Calculated properties

amorphous-phase Ta2O5, reaction Ta-O + CH3OH → Ta-OCH3 + H-O of one molecule with one Ta-O bond, scission of a representative 1.84 Å bond, with 6 O around the attacked tantalum and 2 Ta subtending 145° at the leaving oxygen | transition-state theory on r2SCAN+rVV10 (remark: not checked against measurements; a learned potential made the glass; other bonds change too; may be several orders of magnitude too high; the search is unsure in glasses with a metal; includes the molecule's move from another atom, where it may react more easily; rough, as the saddle's unstable mode wasn't resolved; the attacked bond doesn't fully break; a higher saddle may lie on the way; the search may have missed a lower form; no tunnelling or back reaction) | log₁₀ of the elementary-step rate constant in s⁻¹ once the molecule has reached the bond, at 25 °C: -10.5
silicon ingress at the Al/Ru-terminated (110) face of RuAl, 1.3 Si/nm², surface → subsurface (2.15–4.3 Å), most stable sites | r2SCAN+rVV10 + harmonic transition-state theory on rescaled rev-vdW-DF2 geometries and vibrations (remark: not checked against measurements; the slab may have a lower magnetic state; the saddle leads to a state with a displaced host atom) | common logarithm of the first-order rate constant (s⁻¹) at 200 °C: -42.6 | common logarithm of the first-order rate constant (s⁻¹) at 300 °C: -33.0 | common logarithm of the first-order rate constant (s⁻¹) at 400 °C: -26.3